Simulation summary

Crystal & Case & Functional & Remark & Harmonic wavenumber [cm⁻¹] \\
\hline
cubic yttrium(III) oxide & complex formed by a H interstitial and a native O interstitial, charge +1, C1 symmetry, local vibrational mode: the 2nd highest of 4, a bend or wag of H across its bond to O & HSE06 at r2SCAN's lattice & the structure may be metastable in r2SCAN & 972 \\